Simulation summary

Formula & Symmetry & Functional & Remark & Energy of formation [eV/atom] \\
\hline
cubic Al16Ni6IrZr6 & No. 225 & PBE & - & -0.68 \\
PdPt3Ni4Si8 & Pm & PBE & - & -0.54 \\
hexagonal AlW3C2 & No. 194 & PBEsol & - & 0.09 \\
Sc4AlN5 & R-3m & r²SCAN & doubtful: it includes the strain energy of another functional's geometry & -2.02 \\